Calculated properties

compound	symmetry	system	method	remark	result
Cu8Pd3NiSi4	Immm	-	r2SCAN	-	mean nearest-neighbour (NN) distance of palladium for a coordination number of 12 2.613 Å
GaMn2InO6	R3	Cl replacing O (3-fold site), sublattice concentration 1/24	N12	doubtful: it includes the strain energy of another functional's geometry	substitutional energy 3.26 eV
Fe4Ge(110) slab	I4/m	d_slab = 13.1 Å	HSE12s	-	mean density of states in a window of roughly ±0.2 eV centred on EF 0.196 states/eV per atom; spin polarization near the Fermi level -1.22 %; largest local spin magnetic moment μ_spin 3.329 Bohr magnetons
Sn12LaCa3	P4/mmm	neutral vacancy on the Sn sublattice (site 3 of 5), relative to the pure elements, supercell of 32 atoms	LDA	doubtful: it includes the strain energy of another functional's geometry	ΔEf 0.95 eV